Calculated properties

We ran vdW-DF-cx on VNbN2 [Pmma] (remark: doubtful: it includes the strain energy of another functional's geometry) and found that its energy relative to the P-6m2 ordering is -13.97 meV per atom.
When LaIBr [P-3m1] (ordered, space group P-3m1, 10% unlike pairs) is calculated with PBE+D3(BJ), the energy relative to the P-6m2 ordering is -2.005 meV per atom.
We ran GFN1-xTB (tight binding) on WSSe [P3m1] and found that its energy relative to the P-6m2 ordering is 14.71 meV per atom.
We ran PW91 on RuAg [Ama2] (remark: doubtful: it includes the strain energy of another functional's geometry) and found that its energy relative to the P-6m2 ordering is -4.988 meV per atom.
We ran LDA on CuRh [Cm] (remark: doubtful: it includes the strain energy of another functional's geometry) and found that its energy relative to the P-6m2 ordering is -45.26 meV per atom.
We ran WC on HfZr2N3 [P63/mmc] (remark: doubtful: it includes the strain energy of another functional's geometry) and found that its energy relative to the P-6m2 ordering is -0.135 meV per atom.
When ordered MoS0.5Se1.5 [P3m1] is calculated with LDA (remark: doubtful: it includes the strain energy of another functional's geometry), the energy relative to the P-6m2 ordering is -2.093 meV per atom.
When Nb4CN3 [P-3m1] is calculated with PBE (remark: doubtful: it includes the strain energy of another functional's geometry), the energy relative to the P-6m2 ordering is -63.50 meV per atom.
When Bi3Ni4Sb [P-3m1] (ordered, space group P-3m1, 50% unlike pairs) is calculated with WC (remark: doubtful: it includes the strain energy of another functional's geometry), the energy relative to the P-6m2 ordering is -0.087 meV per atom.